We ran r2SCAN+rVV10 on a substitutional As impurity at the Si site (AsSi) (site 1 of 4) in ordered Ge0.75Si0.25 in P3m1 (site fraction 1/12) and found that its substitutional energy is 0.50 eV.
When Zn substituting for Ga (site 3 of 5) in In2Ga5P3Sb4 in P1 (1 in 15) is calculated with PBEsol, the substitutional energy is 0.38 eV.
We ran r2SCAN+rVV10+SOC on a substitutional Bi impurity at the Te site (BiTe) (site 4 of 4) in Pb4 S1 Sn1 Te4 in Cm (site fraction 1/12) and found that its substitutional energy is 1.29 eV.
We ran LDA on Cd substituting for In in HfPdAgIn in F-43m (1 in 8) (remark: doubtful: it includes the strain energy of another functional's geometry) and found that its substitutional energy is 0.33 eV.
When a substitutional Ta impurity at the Te site (TaTe) in Ag2 Se4 Te1 in Pbam (site fraction 1/4) is calculated with r2SCAN+rVV10 (remark: doubtful: it includes the strain energy of another functional's geometry), the substitutional energy is -2.71 eV.
We ran HSE06 on a substitutional Mg impurity at the In site (MgIn) (site 2 of 5) in Ga1 In5 P4 Sb2 in Cm (site fraction 1/15) (remark: doubtful: it includes the strain energy of another functional's geometry) and found that its substitutional energy is 0.06 eV.
We ran PET-OMat-S (machine-learned potential) on a substitutional Cr impurity at the W site (CrW) in Mo5 W4 in I4/mmm (site fraction 1/12) and found that its substitutional energy is 0.38 eV.
When a substitutional Cd impurity at the Mg site (CdMg) (12-fold site) in Mg2Ge (magnesium germanide) in P4/nmm (site fraction 1/16) is calculated with r2SCAN+SOC, the substitutional energy is 0.45 eV.